Simulation summary

Calculations on cubic Pb3Eu (space group Pm-3m) with r2SCAN yield a largest local spin moment inside an integration sphere of 6.91 μB.